Simulation summary

Co(CH₂CHCH₂)(CO)₃ adsorbed on a silicon-terminated CoSi₂(111) slab precovered with 8.1 hydrogen atoms per nm², slab area 1.49 × 10⁻¹⁴ cm² per cell; rev-vdW-DF2 (remark: the layer has a lower arrangement that the search missed); Bader net charge Q_ads: -1.27 e; ΔΦ_ads: 0.37 eV; highest harmonic wavenumber of the adsorbate: 3129 cm⁻¹
atomic H adsorbed on Co/Si-terminated CoSi(100) precovered with 3.2 Me-amd per nm², 1.56 nm² cell, Me-amd: N,N'-dimethylacetamidinate; rev-vdW-DF2 (remark: the layer rearranges into a lower form than its reference); Bader net charge Q_ads: -0.26 e; ΔΦ_ads: 0.06 eV; highest harmonic wavenumber of the adsorbate: 1809 cm⁻¹
clean GaSb(110) with adsorbed NH₂, intact molecule, surface coverage 0.63 nm^-2; r2SCAN+rVV10; sum of the net atomic Bader charges over the adsorbate: -0.53 e; adsorbate-induced shift of the vacuum level: -0.10 eV; adsorbate spin magnetic moment from Hirshfeld partitioning (absolute value): 0.04 μ_B
RuCl₂(CO)₃* on O-precovered Ru(0001), 7.9 O nm⁻², slab area 1.02 × 10⁻¹⁴ cm² per cell; rev-vdW-DF2; Bader net charge Q_ads: -0.70 e; ΔΦ_ads: -0.06 eV; highest harmonic wavenumber of the adsorbate: 2039 cm⁻¹
SiH2Cl adsorbed on Si-terminated tetragonal WSi2(112) precovered with 12.1 F per nm², 1.24 nm² cell; rev-vdW-DF2 (remark: the surface itself rearranges; the layer rearranges into a higher form than its reference, and a lower one may exist; the layer has a lower arrangement that the search missed; the search may have missed a lower arrangement of the layer; may include a further rebuilding of the surface); Bader net charge Q_ads: 0.19 e; ΔΦ_ads: -0.39 eV; highest harmonic wavenumber of the adsorbate: 2205 cm⁻¹
Al(CH₃) adsorbed on aluminum-terminated Al₃Ta(110) after deposition of 17.2 at./nm² of aluminum, slab area 1.4 × 10⁻¹⁴ cm² per cell; rev-vdW-DF2; Bader net charge Q_ads: 0.06 e; ΔΦ_ads: -0.07 eV; highest harmonic wavenumber of the adsorbate: 3018 cm⁻¹
SiH₃Cl on the Si-terminated RhSi(011) surface (MnP type, axes b < a < c) with a precoverage of 15.2 F per nm², slab area 1.58 × 10⁻¹⁴ cm² per cell; rev-vdW-DF2 (remark: the surface itself rearranges; the layer rearranges into a lower form than its reference; an adsorbed state may be short-lived; the layer has a lower arrangement that the search missed; may include a further rebuilding of the surface; the layer is metastable); Bader net charge Q_ads: 0.03 e; ΔΦ_ads: -0.19 eV; highest harmonic wavenumber of the adsorbate: 2204 cm⁻¹
cyclic C(CH₂CH₃)(O)CHCHCHCH adsorbed on the Ir(100) surface; rev-vdW-DF2; Bader net charge Q_ads: -0.52 e; ΔΦ_ads at an area of 1.19 nm² per adsorbate: -1.09 eV; highest harmonic wavenumber of the adsorbate: 3080 cm⁻¹
ZrCp(NMe2)3 adsorbed on a free monolayer of MoS2, with one top S in 16 missing, coverage 0.72 per nm², intact; r2SCAN+rVV10 (remark: the gap nearly closes, so it's sensitive to the cell and method); sum of the net atomic Bader charges over the adsorbate: 0.06 e; adsorbate-induced shift of the vacuum level: -0.33 eV
NiCp(NO) adsorbed on Ni/Si-terminated NiSi(111) precovered with 2.6 H per nm², slab area 1.16 × 10⁻¹⁴ cm² per cell; rev-vdW-DF2; Bader net charge Q_ads: -1.69 e; ΔΦ_ads: -0.53 eV; highest harmonic wavenumber of the adsorbate: 3160 cm⁻¹
(CH₃)₂NNH₂ adsorbed on the (110) face of molybdenum with an existing adlayer of 2.3 EtCp/nm², slab area 1.75 × 10⁻¹⁴ cm² per cell; rev-vdW-DF2; Bader net charge Q_ads: 0.01 e; ΔΦ_ads: -0.22 eV; highest harmonic wavenumber of the adsorbate: 3353 cm⁻¹
AlO adsorbed on RuAl(110) exposing both Al and Ru atoms; rev-vdW-DF2; Bader net charge Q_ads: -0.38 e; ΔΦ_ads at an area of 1.01 nm² per adsorbate: -0.22 eV; highest harmonic wavenumber of the adsorbate: 459 cm⁻¹
SiH₃N(CH₃)₂ adsorbed on the Ru/Si-terminated (110) facet of RuSi with CsCl-type structure at an O precoverage of 12.3 per nm², slab area 0.97 × 10⁻¹⁴ cm² per cell; rev-vdW-DF2 (remark: the surface itself rearranges; the layer rearranges into a lower form than its reference; an adsorbed state may be short-lived; it may split as it lands; the search may have missed a lower arrangement of the layer; may include a further rebuilding of the surface); Bader net charge Q_ads: 0.09 e; ΔΦ_ads: -0.26 eV; highest harmonic wavenumber of the adsorbate: 3008 cm⁻¹
SiFCH₃/Pt(111) adsorption system; rev-vdW-DF2; Bader net charge Q_ads: 1.03 e; ΔΦ_ads at an area of 1.29 nm² per adsorbate: -0.30 eV; highest harmonic wavenumber of the adsorbate: 3019 cm⁻¹
O₃ on GaAs(100)(2×2) terminated by As dimers carrying one H per dimer, intact molecule, surface coverage 0.78 nm^-2; r2SCAN+rVV10 (remark: at best metastable, as a reacted form is lower in r2SCAN+rVV10; a bond of the surface opens); sum of the net atomic Bader charges over the adsorbate: -1.32 e; adsorbate-induced shift of the vacuum level: 0.02 eV
Ta(CH₃)₃(NH₂)Cl₂/ε-TaN(101̄1) (N-terminated surface); rev-vdW-DF2 (remark: a bond is so stretched that an adsorbate may be little more than its pieces; a pose with a barely broken bond is lower; some starts fell apart, so it may be short-lived); Bader net charge Q_ads: -0.98 e; ΔΦ_ads at an area of 1.12 nm² per adsorbate: 0.96 eV